According to DFT-PBE, CuCo$_{5}$Ru (P$\bar{6}$m2) (sheared by +1.2% between the [0001] and [1$\bar{1}$00] axes) has an average nearest-neighbour interatomic distance of 2.479 Å, a minimum first-shell coordination distance d$_{min}$ of Co of 2.424 Å and a maximum distance from Co to its first-shell neighbors of 2.596 Å.
At the DFT (LDA) level, Pb$_{2}$NaRbBr$_{6}$ (P4/mmm) (in the unit cell of RbNaPb$_{2}$Cl$_{6}$) shows an average nearest-neighbour interatomic distance of 2.968 Å and an average Br-site bond length (2 nearest neighbors) of 2.749 Å.
According to DFT (LDA), Fe$_{2}$SiO$_{4}$ (ferrous orthosilicate) (Fmm2) (sheared by +6.75% between the [010] and [100] axes) has an average nearest-neighbour interatomic distance of 1.730 Å, a minimum first-shell coordination distance d$_{min}$ of Si of 1.635 Å and a maximum distance from Si to its first-shell neighbors of 1.643 Å.
According to DFT-PBEsol, Nb$_{2}$Si$_{3}$C$_{5}$ (R3m) (+2% uniaxial deformation along [0001], cell otherwise fixed) has an average nearest-neighbour interatomic distance of 1.951 Å, a minimum first-shell coordination distance d$_{min}$ of C of 1.900 Å and a maximum distance from C to its first-shell neighbors of 2.188 Å.
At the DFT-PBE level, ordered Sn$_{0.5}$Si$_{0.5}$O$_{2}$ (Pnc2) (sheared by +2.25% between the [001] and [010] axes) shows an average nearest-neighbour interatomic distance of 1.770 Å, a minimum first-shell coordination distance d$_{min}$ of Sn of 2.033 Å and a maximum distance from Sn to its first-shell neighbors of 2.147 Å.
At the DFT-PBEsol level, ordered In$_{0.5}$Ga$_{0.5}$N (P3m1) (in the unit cell of InAlN$_{2}$) shows an average nearest-neighbour interatomic distance of 1.970 Å and an average Ga-site bond length (4 nearest neighbors) of 1.972 Å.
According to PBE+D3(BJ), ReVSe$_{4}$ (P$\bar{6}$m2) (in the unit cell of MoReSe$_{4}$) has an average nearest-neighbour interatomic distance of 2.499 Å and an average V-site bond length (6 nearest neighbors) of 2.472 Å.
According to DFT-r2SCAN, BaSrHf2O6 (P4/mmm) (+1.5% shear strain between [110] and [001]) has an average nearest-neighbour interatomic distance of 2.227 Å, a minimum first-shell coordination distance d$_{min}$ of Hf of 2.040 Å and a maximum distance from Hf to its first-shell neighbors of 2.095 Å.
According to DFT-r2SCAN, ordered In$_{0.5}$Al$_{0.5}$Sb (P3m1) (+1.5% uniaxial deformation along [11$\bar{2}$0], cell otherwise fixed) has an average nearest-neighbour interatomic distance of 2.728 Å, a minimum first-shell coordination distance d$_{min}$ of Sb of 2.688 Å and a maximum distance from Sb to its first-shell neighbors of 2.849 Å.
According to PBE+D3(BJ), ordered In$_{0.5}$Ga$_{0.5}$S (P$\bar{6}$m2) (in the unit cell of InGaSe$_{2}$) has an average nearest-neighbour interatomic distance of 2.491 Å and an average S-site bond length (3 nearest neighbors) of 2.491 Å.
According to DFT-PBE, ZnCd$_{2}$Te$_{3}$ (Cm) (+1% uniaxial deformation along [001], cell otherwise fixed) has an average nearest-neighbour interatomic distance of 2.765 Å, a minimum first-shell coordination distance d$_{min}$ of Zn of 2.702 Å and a maximum distance from Zn to its first-shell neighbors of 2.752 Å.
According to DFT-PBEsol, Zr3Nb2Cr3N8 (Pm) (on the lattice of Ti3Nb2Cr3N8) has an average nearest-neighbour interatomic distance of 2.045 Å and an average Zr-site bond length (6 nearest neighbors) of 2.167 Å.
At the DFT-PBEsol level, Pd$_{3}$La$_{4}$O$_{10}$ (I4/mmm) (in the unit cell of La$_{4}$Ni$_{3}$O$_{10}$) shows an average nearest-neighbour interatomic distance of 2.065 Å and an average Pd-site bond length (6 nearest neighbors) of 1.952 Å.
According to DFT-PBE, cubic Sc2O3 (Ia-3) (+1.12% shear strain between [001] and [110]) has an average nearest-neighbour interatomic distance of 2.098 Å, a minimum first-shell coordination distance d$_{min}$ of Sc of 2.087 Å and a maximum distance from Sc to its first-shell neighbors of 2.181 Å.
According to DFT-r2SCAN, Ni$_{2}$PtPd$_{2}$Fe$_{5}$ (P4mm) (in the unit cell of Fe$_{5}$Co$_{2}$PtNi$_{2}$) has an average nearest-neighbour interatomic distance of 2.488 Å and an average Pd-site bond length (12 nearest neighbors) of 2.631 Å.
According to DFT-PBE, a nanosheet of Ta$_{2}$NiSe$_{5}$ (tantalum nickel selenide) (in-plane ε$_{xx}$ = ε$_{yy}$ = +4.5%) has an average nearest-neighbour interatomic distance of 2.495 Å, a vertical height h between the lowest and highest atoms of 4.030 Å, a minimum first-shell coordination distance d$_{min}$ of Ta of 2.579 Å and a maximum distance from Ta to its first-shell neighbors of 2.893 Å.